Computed values

| Compound | Functional | Nearest-neighbor Pt distance at the step foot [Å] | Bader charge at the foot of the step [e] | Hirshfeld local magnetic moment magnitude at the bottom of the step [Bohr magnetons] |
|---|---|---|---|---|
| Mn monomer at an A step (square microfacet) on Pt(111) | PBEsol | 2.52 | 0.89 | 4.17 |